{"compound": "normal-density amorphous SiO2 generated by bond switching", "system": "one Ne atom, at one supercell's bottleneck, ringed by 7 Si and 7 O atoms and centred 2.23 Å from the nearest atom of the empty host, with a closest Ne–O contact of 2.44 Å", "method": "r2SCAN+rVV10", "remark": "this method missed its lab check on average over such films; the glass is a bond-switching model", "barrier to permeation (highest point of the easiest path through the glass, relative to the free gas) [eV]": 0.27, "barrier to diffusion (highest point of the easiest path through the glass, relative to the lowest site) [eV]": 0.40, "zero-point correction to the barrier to permeation [eV]": 0.03}
{"compound": "glassy AlN", "system": "one Ne atom, at one supercell's bottleneck, ringed by 5 Al and 5 N atoms and centred 1.32 Å from the nearest atom of the empty host, with a closest Ne–N contact of 2.22 Å", "method": "PBE0-D3(BJ) on r2SCAN+rVV10 geometries", "remark": "not checked against measurements; a learned potential made the glass; bonds of the glass change", "barrier to permeation (highest point of the easiest path through the glass, relative to the free gas) [eV]": 3.75, "barrier to diffusion (highest point of the easiest path through the glass, relative to the lowest site) [eV]": 2.61}
{"compound": "a-SiCN:H with 39 at.% H (modeled as Si36N22C28H54)", "system": "one CO molecule, at one cell's bottleneck, in a ring of 12 Si, 5 C and 7 N atoms, centred 1.38 Å from the nearest atom of the undisturbed glass, closest contact C to H 2.02 Å", "method": "PBE0-D3(BJ) on r2SCAN+rVV10 geometries", "remark": "not checked against measurements; the glass is a bond-switching model; for the intact gas, which may also react with the glass", "barrier to permeation (highest point of the easiest path through the glass, relative to the free gas) [eV]": 1.25, "barrier to diffusion (highest point of the easiest path through the glass, relative to the lowest site) [eV]": 1.64}
{"compound": "glassy SiO_x at x = 1.75 (Si40O70 structural model)", "system": "one H2O molecule, at one supercell's bottleneck, ringed by 8 Si and 7 O atoms and centred 2.43 Å from the nearest atom of the empty host, with a closest H–O contact of 1.85 Å", "method": "r2SCAN+rVV10", "remark": "not checked against measurements; the glass is a bond-switching model", "barrier to permeation (highest point of the easiest path through the glass, relative to the free gas) [eV]": -0.05, "barrier to diffusion (highest point of the easiest path through the glass, relative to the lowest site) [eV]": 0.58, "zero-point correction to the barrier to permeation [eV]": 0.09}
{"compound": "glassy InGaZnO4", "system": "one H2 molecule, bottleneck ring of one model cell (2 Ga, 1 In, 1 Zn, 4 O), center-to-nearest-atom distance 1.75 Å in the undisturbed glass, minimum contact distance 1.88 Å (H···O)", "method": "r2SCAN on r2SCAN+rVV10 geometries", "remark": "not checked against measurements; a learned potential made the glass; for the intact gas, which may also react with the glass; a lower path may be missing", "barrier to permeation (highest point of the easiest path through the glass, relative to the free gas) [eV]": 1.89, "barrier to diffusion (highest point of the easiest path through the glass, relative to the lowest site) [eV]": 1.57}
{"compound": "organosilicate glass (SiCOH) with CH2 as a quarter of its bridges (modelled as Si32C16O48H32)", "system": "one NO molecule, at one cell's bottleneck, in a ring of 8 Si, 2 C and 6 O atoms, centred 1.35 Å from the nearest atom of the undisturbed glass, closest contact O to H 2.33 Å", "method": "PBE0-D3(BJ) on r2SCAN+rVV10 geometries", "remark": "not checked against measurements; the glass is a bond-switching model; the search can miss sites where the gas takes an electron or reacts", "barrier to permeation (highest point of the easiest path through the glass, relative to the free gas) [eV]": 0.46}
{"compound": "amorphous SiO2 (OH/Si = 1/6, modeled as Si36O75H6)", "system": "one HF molecule, at one supercell's bottleneck, ringed by 9 Si and 9 O atoms and centred 2.63 Å from the nearest atom of the empty host, with a closest H–O contact of 1.72 Å", "method": "r2SCAN+rVV10", "remark": "not checked against measurements; the glass is a bond-switching model; a lower path may be missing", "barrier to permeation (highest point of the easiest path through the glass, relative to the free gas) [eV]": -0.30, "barrier to diffusion (highest point of the easiest path through the glass, relative to the lowest site) [eV]": 0.43, "zero-point correction to the barrier to permeation [eV]": 0.07}
{"compound": "organosilica glass (SiCOH) with Si:CH3 = 3:2 (model composition Si27C18O45H54)", "system": "one triplet O2 molecule, in the limiting constriction of one cell, whose centre lies 1.84 Å from the nearest atom of the undistorted network, shortest contact 2.23 Å for O···H", "method": "PBE0-D3(BJ) on r2SCAN+rVV10 geometries", "remark": "not checked against measurements; the glass is a bond-switching model; the search can miss sites where the gas takes an electron or reacts", "barrier to permeation (highest point of the easiest path through the glass, relative to the free gas) [eV]": 0.42, "barrier to diffusion (highest point of the easiest path through the glass, relative to the lowest site) [eV]": 0.56}
{"compound": "amorphous Si4O5N2", "system": "one H2O molecule, at one cell's bottleneck, in a ring of 6 Si, 1 N and 5 O atoms, centred 1.91 Å from the nearest atom of the undisturbed glass, closest contact H to O 1.88 Å", "method": "rev-vdW-DF2 on r2SCAN+rVV10 geometries", "remark": "not checked against measurements; a learned potential made the glass; for the intact gas, which may also react with the glass", "barrier to permeation (highest point of the easiest path through the glass, relative to the free gas) [eV]": 0.76, "barrier to diffusion (highest point of the easiest path through the glass, relative to the lowest site) [eV]": 1.34}
{"compound": "amorphous hydrogenated silicon carbide (a-SiC:H) containing 42 at.% hydrogen (Si40C44H60 model)", "system": "one CH4 molecule, diffusion bottleneck in a single cell, Si9C9 ring, centred 1.53 Å from the closest atom of the pristine glass, closest contact H···H at 1.67 Å", "method": "r2SCAN on r2SCAN+rVV10 geometries", "remark": "not checked against measurements; the glass is a bond-switching model", "barrier to permeation (highest point of the easiest path through the glass, relative to the free gas) [eV]": 2.81, "barrier to diffusion (highest point of the easiest path through the glass, relative to the lowest site) [eV]": 2.90}
{"compound": "hydrogenated silicon nitride glass (SiN:H, H atomic fraction 20%) represented by Si44N62H26", "system": "one N2 molecule", "method": "r2SCAN+rVV10", "remark": "not checked against measurements; the glass is a bond-switching model; for the intact gas, which may also react with the glass", "barrier to permeation (highest point of the easiest path through the glass, relative to the free gas, median over 5 cells) [eV]": 2.88, "barrier to permeation with zero-point energy (highest point of the easiest path through the glass, relative to the free gas, median over 5 cells) [eV]": 2.95, "barrier to diffusion (highest point of the easiest path through the glass, relative to the lowest site, median over 5 cells) [eV]": 2.45, "barrier to diffusion with zero-point energy (highest point of the easiest path through the glass, relative to the lowest site, median over 5 cells) [eV]": 2.46}
{"compound": "glassy TiO2", "system": "one Ne atom, at one supercell's bottleneck, ringed by 4 Ti and 4 O atoms and centred 0.99 Å from the nearest atom of the empty host, with a closest Ne–O contact of 2.19 Å", "method": "r2SCAN+rVV10", "remark": "not checked against measurements; a learned potential made the glass; bonds of the glass change", "barrier to permeation (highest point of the easiest path through the glass, relative to the free gas) [eV]": 2.37, "barrier to diffusion (highest point of the easiest path through the glass, relative to the lowest site) [eV]": 2.26, "zero-point correction to the barrier to permeation [eV]": 0.04}
{"compound": "BPSG oxide with atomic ratios B/Si = 3/14 and P/Si = 2/14 (simulation cell Si28B6P4O75)", "system": "one NO molecule", "method": "r2SCAN+rVV10", "remark": "not checked against measurements; the glass is a bond-switching model; the search can miss sites where the gas takes an electron or reacts", "barrier to permeation (highest point of the easiest path through the glass, relative to the free gas, median over 5 cells) [eV]": 0.48, "barrier to permeation with zero-point energy (highest point of the easiest path through the glass, relative to the free gas, median over 5 cells) [eV]": 0.52, "barrier to diffusion (highest point of the easiest path through the glass, relative to the lowest site, median over 5 cells) [eV]": 0.82, "barrier to diffusion with zero-point energy (highest point of the easiest path through the glass, relative to the lowest site, median over 5 cells) [eV]": 0.83}
{"compound": "amorphous Si2N2O", "system": "one Kr atom, at one cell's bottleneck, in a ring of 6 Si, 3 N and 3 O atoms, centred 1.46 Å from the nearest atom of the undisturbed glass, closest contact Kr to Si 2.24 Å", "method": "r2SCAN on r2SCAN+rVV10 geometries", "remark": "not checked against measurements; a learned potential made the glass; bonds of the glass change", "barrier to permeation (highest point of the easiest path through the glass, relative to the free gas) [eV]": 7.91}
{"compound": "a-SiCN:H with 21 at.% H (modeled as Si46N32C26H28)", "system": "one HF molecule, in the limiting constriction of one cell, whose centre lies 1.75 Å from the nearest atom of the undistorted network, shortest contact 1.82 Å for F···H", "method": "r2SCAN on r2SCAN+rVV10 geometries", "remark": "not checked against measurements; the glass is a bond-switching model; for the intact gas, which may also react with the glass; the gas reacts beyond the saddle; one of the path's saddles is unconfirmed, so the barrier may be too low", "barrier to permeation (highest point of the easiest path through the glass, relative to the free gas) [eV]": 0.50, "barrier to diffusion (highest point of the easiest path through the glass, relative to the lowest site) [eV]": 1.12}
{"compound": "glassy ZrO2", "system": "one N2 molecule, at one supercell's bottleneck, ringed by 5 Zr and 5 O atoms and centred 1.2 Å from the nearest atom of the empty host, with a closest N–O contact of 2.21 Å", "method": "rev-vdW-DF2 on r2SCAN+rVV10 geometries", "remark": "not checked against measurements; a learned potential made the glass; bonds of the glass change; for the intact gas, which may also react with the glass", "barrier to permeation (highest point of the easiest path through the glass, relative to the free gas) [eV]": 4.74, "barrier to diffusion (highest point of the easiest path through the glass, relative to the lowest site) [eV]": 3.67}
{"compound": "hydrogenated amorphous carbon (a-C:H, 36 at.% H, C96H54 cell)", "system": "one Ar atom, one cell's permeation bottleneck, inside a ring of 27 C, center 1.47 Å from the nearest original glass atom position, tightest contact 2.23 Å from Ar to H", "method": "r2SCAN+rVV10", "remark": "not checked against measurements; the glass is a bond-switching model", "barrier to permeation (highest point of the easiest path through the glass, relative to the free gas) [eV]": 2.07, "barrier to diffusion (highest point of the easiest path through the glass, relative to the lowest site) [eV]": 1.82, "zero-point correction to the barrier to permeation [eV]": 0.03}
{"compound": "hydrogenated a-Si containing 10 atomic percent hydrogen (represented by H12Si108)", "system": "one HCl molecule, site: one cell's bottleneck, ring: 16 Si, center to nearest atom of undisturbed glass: 1.29 Å, shortest contact: H–H 1.34 Å", "method": "PBE0-D3(BJ) on r2SCAN+rVV10 geometries", "remark": "not checked against measurements; a learned potential made the glass; for the intact gas, which may also react with the glass", "barrier to permeation (highest point of the easiest path through the glass, relative to the free gas) [eV]": 1.67, "barrier to diffusion (highest point of the easiest path through the glass, relative to the lowest site) [eV]": 1.74}
{"compound": "amorphous SiOCN with 11% H (modelled as Si40O40N18C10H14)", "system": "one He atom, at one cell's bottleneck, in a ring of 7 Si, 2 N and 5 O atoms, centred 1.76 Å from the nearest atom of the undisturbed glass, closest contact He to O 2.18 Å", "method": "r2SCAN+rVV10", "remark": "not checked against measurements; the glass is a bond-switching model", "barrier to permeation (highest point of the easiest path through the glass, relative to the free gas) [eV]": 0.62, "barrier to diffusion (highest point of the easiest path through the glass, relative to the lowest site) [eV]": 0.66, "zero-point correction to the barrier to permeation [eV]": 0.06}
{"compound": "H-free a-SiO_xC_y with 9 at.% C (cell composition Si42C10O64)", "system": "one Xe atom, at one supercell's bottleneck, ringed by 9 Si and 9 O atoms and centred 2.46 Å from the nearest atom of the empty host, with a closest Xe–O contact of 2.73 Å", "method": "PBE0-D3(BJ) on r2SCAN+rVV10 geometries", "remark": "not checked against measurements; the glass is a bond-switching model", "barrier to permeation (highest point of the easiest path through the glass, relative to the free gas) [eV]": 1.36, "barrier to diffusion (highest point of the easiest path through the glass, relative to the lowest site) [eV]": 1.79}
{"compound": "Si28B24N54C8H10 model of amorphous SiBCN with 8 at.% hydrogen", "system": "one He atom, one cell's bottleneck, 4 Si/5 B/9 N ring, center 1.82 Å from nearest pristine-glass atom, min. contact 1.91 Å (He–H)", "method": "rev-vdW-DF2 on r2SCAN+rVV10 geometries", "remark": "not checked against measurements; the glass is a bond-switching model", "barrier to permeation (highest point of the easiest path through the glass, relative to the free gas) [eV]": 0.12, "barrier to diffusion (highest point of the easiest path through the glass, relative to the lowest site) [eV]": 0.19}
{"compound": "carbon-doped oxide (SiCOH) with one CH3 for every three Si (amorphous Si30C10O55H30 model)", "system": "one triplet O2 molecule", "method": "r2SCAN on r2SCAN+rVV10 geometries", "remark": "not checked against measurements; the glass is a bond-switching model; the search can miss sites where the gas takes an electron or reacts; in some cells what the saddle joins is unconfirmed, or the top is approximate, as no saddle converged", "barrier to permeation (highest point of the easiest path through the glass, relative to the free gas, median over 5 cells) [eV]": 0.47, "barrier to diffusion (highest point of the easiest path through the glass, relative to the lowest site, median over 5 cells) [eV]": 0.55}
{"compound": "phosphorus-doped oxide (PSG) with 1 P per 8 Si (Si32P4O74 cell)", "system": "one HF molecule, at the bottleneck of one simulation cell, within a ring of 7 Si, 2 P and 9 O, centered 2.3 Å from the nearest atom of the unperturbed glass, shortest contact H···O 1.70 Å", "method": "PBE0-D3(BJ) on r2SCAN+rVV10 geometries", "remark": "not checked against measurements; the glass is a bond-switching model", "barrier to permeation (highest point of the easiest path through the glass, relative to the free gas) [eV]": 0.01, "barrier to diffusion (highest point of the easiest path through the glass, relative to the lowest site) [eV]": 0.62}
{"compound": "glassy Nb2O5", "system": "one H2 molecule, at one supercell's bottleneck, ringed by 5 Nb and 5 O atoms and centred 2.12 Å from the nearest atom of the empty host, with a closest H–O contact of 2.22 Å", "method": "PBE0-D3(BJ) on r2SCAN+rVV10 geometries", "remark": "not checked against measurements; a learned potential made the glass", "barrier to permeation (highest point of the easiest path through the glass, relative to the free gas) [eV]": 0.48, "barrier to diffusion (highest point of the easiest path through the glass, relative to the lowest site) [eV]": 0.68}